[r2SCAN+SOC] Zr2CO (R-3m), +1% uniaxial deformation along [0001]: DOS within ~0.2 eV of EF = 0.285 states/eV per atom, average vF = 6.603 10⁵ m/s, isotropically averaged Drude plasma energy = 5.770 eV, in-plane Drude plasma frequency = 6.643 eV, c-axis Drude plasma frequency = 3.409 eV, product of resistivity and electron mean free path, averaged over directions = 12.51 10⁻¹⁶ Ω m²
[optB88-vdW] NbRh (Cmmm): DOS within ~0.2 eV of EF = 0.913 states/eV per atom, average vF = 3.984 10⁵ m/s
[HSE06 hybrid DFT] Ru3AlNi2 (P3m1) (remark: doubtful: the cells may be in different spin or electronic states, so their differences needn't come from the stated change): DOS within ~0.2 eV of EF = 0.466 states/eV per atom
[r2SCAN meta-GGA] Ti2Zn (P-62m): DOS within ~0.2 eV of EF = 1.326 states/eV per atom, isotropically averaged Drude plasma energy = 2.700 eV, in-plane Drude plasma frequency = 2.850 eV, c-axis Drude plasma frequency = 2.369 eV, product of resistivity and electron mean free path, averaged over directions = 12.94 10⁻¹⁶ Ω m², in-plane ρ0 × λ (⊥ c) = 12.05 10⁻¹⁶ Ω m²
[DFT (PBEsol)] L12 trititanium aluminide (Pm-3m): DOS within ~0.2 eV of EF = 0.970 states/eV per atom, isotropically averaged Drude plasma energy = 3.263 eV, product of resistivity and electron mean free path, averaged over directions = 12.56 10⁻¹⁶ Ω m²
[DFT (PBEsol)] TiTaIn2 (P4/mmm): DOS within ~0.2 eV of EF = 0.617 states/eV per atom, shear modulus (VRH average) = 59.18 GPa, Young's modulus (Voigt–Reuss–Hill average) = 153.9 GPa, single-crystal elastic constant C11 = 250.5 GPa, single-crystal elastic constant C12 = 50.65 GPa, single-crystal elastic constant C13 = 94.38 GPa
[TM] CaFeMnP2 (I-4m2): DOS within ~0.2 eV of EF = 0.928 states/eV per atom
[r2SCAN meta-GGA] Sc2Te (I4/mmm), -3% (001) biaxial strain: DOS within ~0.2 eV of EF = 0.794 states/eV per atom, strain energy = 18.81 meV per atom, average in-plane stress (tensile positive) = -4.742 GPa
[HSE06 hybrid DFT] NbZrTa2Si2 (I4mm): DOS within ~0.2 eV of EF = 0.283 states/eV per atom, shear modulus (VRH average) = 86.87 GPa, Young's modulus (Voigt–Reuss–Hill average) = 225.1 GPa, single-crystal elastic constant C11 = 247.4 GPa, single-crystal elastic constant C12 = 190.0 GPa, single-crystal elastic constant C13 = 99.46 GPa
[DFT-LDA] TaV2C2 (R-3m): DOS within ~0.2 eV of EF = 0.507 states/eV per atom
[DFT (PBEsol)] CoWN2 (P63mc) (remark: not the ground state): DOS within ~0.2 eV of EF = 0.798 states/eV per atom, spin polarization ratio near the Fermi energy = -36.51 %, shear modulus (VRH average) = 126.2 GPa, Young's modulus (Voigt–Reuss–Hill average) = 325.8 GPa, single-crystal elastic constant C11 = 500.8 GPa, single-crystal elastic constant C12 = 156.1 GPa
[r2SCAN meta-GGA] HfIn2Al (I-4m2): DOS within ~0.2 eV of EF = 0.310 states/eV per atom, average vF = 7.204 10⁵ m/s
[r2SCAN-L] zirconium digermanide (P6222): DOS within ~0.2 eV of EF = 0.426 states/eV per atom
[DFT (PBEsol)] Ti2Ni2GeSi (P4mm): DOS within ~0.2 eV of EF = 0.518 states/eV per atom, shear modulus (VRH average) = 89.02 GPa, Young's modulus (Voigt–Reuss–Hill average) = 227.6 GPa, single-crystal elastic constant C11 = 257.7 GPa, single-crystal elastic constant C12 = 115.3 GPa, single-crystal elastic constant C13 = 118.3 GPa
[DFT (PBEsol)] CuAl (Pm-3m), +0.8% (001) biaxial strain: DOS within ~0.2 eV of EF = 0.310 states/eV per atom, average vF = 8.833 10⁵ m/s
[DFT (PBEsol)] Sc5In (P-62m): DOS within ~0.2 eV of EF = 1.819 states/eV per atom, shear modulus (VRH average) = 31.36 GPa, Young's modulus (Voigt–Reuss–Hill average) = 80.51 GPa, single-crystal elastic constant C11 = 95.23 GPa, single-crystal elastic constant C12 = 44.43 GPa, single-crystal elastic constant C13 = 41.49 GPa